DFT results

PBEsol predicts that tetragonal Pd$_{2}$ZrSr (P4/mmm, tetragonal) has a heat of formation of -0.6 eV atom⁻¹. rev-vdW-DF2 predicts that monoclinic AlInS$_{2}$ (C2/m, monoclinic) (remark: doubtful: it includes the strain energy of another functional's geometry) has a heat of formation of -0.9 eV atom⁻¹. LDA gives Fe substituting for V in Y2V2O7 (Fd-3m) (1 in 8) an electronic DOS in a window of about ±0.4 eV centered on the Fermi energy of 0.496 states/eV per atom, a DOS spin polarization near E$_{F}$ of 53.07 %, a net μ$_{spin}$ per cell of 9.232 Bohr magnetons and a maximum local spin moment of 3.038 Bohr magnetons. r2SCAN predicts that substitutional Sb on the S site (SbS) in orthorhombic Mg$_{5}$SSe$_{4}$ (Immm, orthorhombic) (substitution level 1/7) has a net μ$_{spin}$ per cell of 1 Bohr magnetons and a maximum local spin moment of 0.359 Bohr magnetons. rMS-RPBEl predicts that substitutional Ag on the Ti site (AgTi) in L12 Pt$_{3}$Ti (Pm-3m, cubic) (substitution level 1/8) (remark: doubtful) has an electronic DOS in a window of about ±0.4 eV centered on the Fermi energy of 0.437 states/eV per atom. PBEsol predicts that monoclinic ZnPdLa$_{3}$ (C2/m, monoclinic) (remark: without LO-TO splitting) has a highest phonon wavenumber at q = 0 (without LO–TO splitting) of 205 cm-1. r²SCAN+D3(BJ) predicts that substitutional Sb on the Te site (SbTe) in triclinic Sn$_{3}$Te$_{2}$S$_{2}$ (P-1, triclinic) (substitution level 1/10) (remark: doubtful: it includes the strain energy of another functional's geometry) has a substitution energy E$_{sub}$ of 0.7 eV. mBEEF gives cubic BiHgBaNa (F-43m, cubic) (remark: doubtful) an orientationally averaged effective hole mass (harmonic average) of 0.229 m_e. r2SCAN predicts that monoclinic ScYO$_{4}$ (Cm, monoclinic) has a heat of formation of -3.2 eV atom⁻¹. LDA gives the (010) surface of CsPdTe (C2/m) (4.6 Å film) a calculated E$_{g}$^dir of 0.198 eV. HSE06 predicts that ZnPbF6 (R-3) (remark: doubtful: it includes the strain energy of another functional's geometry) has a heat of formation of -2.2 eV atom⁻¹. PBEsol predicts that a neutral vacant O site (VO) in cubic CuNi$_{3}$O (Pm-3m, cubic) (periodic cell with 40 atoms) has an electronic DOS in a window of about ±0.4 eV centered on the Fermi energy of 1.138 states/eV per atom, a DOS spin polarization near E$_{F}$ of -15.99 %, a net μ$_{spin}$ per cell of 3.066 Bohr magnetons and a maximum local spin moment of 0.329 Bohr magnetons. PBEsol gives a sheet of ZrSnS4 an E$_{vac}$ − E$_{VBM}$ of 6.6 eV. PBEsol gives neutral antisite U on the Ir sublattice (UIr) (next to 6 Sn and 3 U) in hexagonal SnIrU (P-62m, hexagonal) (periodic cell with 27 atoms) an average outward relaxation of the first-neighbor shell around the defect of 0.048 Å and a largest host-atom relaxation distance of 0.494 Å. MACE-MPA-0 (machine-learned potential) gives tetragonal AlNiCoRu (I-4m2, tetragonal) a C$_{44}$ of 92.37 GPa, a Poisson's ratio (Voigt–Reuss–Hill average) of 0.361, a polycrystalline longitudinal sound velocity of 5.680 km s⁻¹, a polycrystalline shear wave velocity of 2.646 km s⁻¹ and a θ$_{D}$ from the mean sound velocity of 384.0 K. r²SCAN+SOC gives Sc4Ru3Pd (P4/mmm) an electronic DOS in a window of about ±0.4 eV centered on the Fermi energy of 0.543 states/eV per atom.